DFT results

Q: What does PBEsol ΔSCF on r2SCAN+rVV10 geometries give for a surface Co atom (bonded to 9 Co, and to Cl of the adsorbate; 0.1 Å above the adsorbate-free surface's top heavy atom; one of 7 alike) beside the adsorbed product of the step MoOCl4 → MoOCl3* + Cl* on bare Co(0001) (coverage 1.19 per nm²) (remark: its lab check passed, but had no case like this; the product may have lower forms; about the mean of a spin-split line)?
A: The core-level Co 2p3/2 binding-energy shift (relative to the substrate's own line) is -0.21 eV.

Q: What does r2SCAN ΔSCF on r2SCAN+rVV10 geometries give for a surface Co atom (bonded to H and 7 Si; 0.6 Å below the adsorbate-free surface's top heavy atom) beside reacted H2S (split into SH (on Co and Si) and H (on Co)) on bare CoSi2(111) slab whose topmost trilayer is Si–Co–Si (surface coverage 0.91 nm⁻²) (remark: its lab check passed, but had no case like this; other products may be lower)?
A: The core-level Co 2p3/2 binding-energy shift (relative to the substrate's own line) is 0.00 eV, the initial-state part of the Co 2p3/2 shift (relative to the substrate's own line) is 0.08 eV and the final-state (screening) part of the Co 2p3/2 shift (relative to the substrate's own line) is -0.08 eV.